Simulation summary

compound & space group & case & functional & remark & γ_surf [J/m²] \\
\hline
NiIrGa₂ & Fm-3m, No. 225 & (331) surface, spin-restricted & r2SCAN+rVV10 & - & 1.34 \\
tetragonal Zn₃P₂ & - & (201) surface & r²SCAN & perhaps lowered by a distortion & 0.59 \\
antiperovskite Sc3InN & Pm-3m & (110) surface & r²SCAN & - & 1.86 \\
Cu3Ga3Al2(NH3)2Se9 & C2 & (100) surface & r2SCAN+rVV10 & - & 0.23 \\